Computed values

P42/nmc-phase ZrO2 with 1.56% O-site vacancies left uncompensated, stress-free, Zr32O63 cell by r2SCAN+rVV10 (remark: not checked against measurements) → orientationally averaged ε∞ 5.31
La/Ta co-substituted Hf0.5Zr0.5O2 (monoclinic, P21/c) with cation fractions of 6.25% and 6.25%, respectively, stress-free, one quasi-random Hf14Zr14La2Ta2O64 cell by PBEsol (remark: not checked against measurements) → orientationally averaged ε∞ 5.18
P42/nmc tetragonal ZrO2, Bi on 12.5% of cation sites, compensating O vacancies on 3.12% of O sites, stress-free, one quasi-random Zr28Bi4O62 cell by PBEsol (remark: not checked against measurements; the tetragonal cell is distorted, and is tetragonal only on average) → orientationally averaged ε∞ 5.79
tetragonal Hf0.5Zr0.5O2 (P42/nmc), clamped to the polar phase's (011) plane at -1% biaxial strain, in its own lowest orientation, one quasi-random Hf16Zr16O64 cell by r2SCAN+rVV10 (remark: not checked against measurements) → orientationally averaged ε∞ 4.93
Al-doped polar orthorhombic HfO2 (Pca2₁) with Al on 6.25% of cation sites and charge-compensating vacancies on 1.56% of O sites, stress-free, one quasi-random Hf30Al2O63 cell by HSE06 (remark: not checked against measurements) → orientationally averaged ε∞ 4.33
polar orthorhombic (Pca21) Hf0.25Zr0.75O2 with Ge on 6.25% of the cation sites, stress-free, one quasi-random Zr23Hf7Ge2O64 cell by PBEsol (remark: not checked against measurements) → orientationally averaged ε∞ 5.38
P42/nmc tetragonal HfO2, Mg on 6.25% of cation sites, compensating O vacancies on 3.12% of O sites, stress-free, one quasi-random Hf30Mg2O62 cell by HSE06 (remark: not checked against measurements; the tetragonal cell is distorted, and is tetragonal only on average) → orientationally averaged ε∞ 4.31
P42/nmc tetragonal HfO2, Mg on 3.12% of cation sites, compensating O vacancies on 1.56% of O sites, clamped to the polar phase's (001) plane at -1% biaxial strain, in its own lowest orientation, one quasi-random Hf31MgO63 cell by LDA (remark: not checked against measurements; the tetragonal cell is distorted, and is tetragonal only on average) → orientationally averaged ε∞ 5.09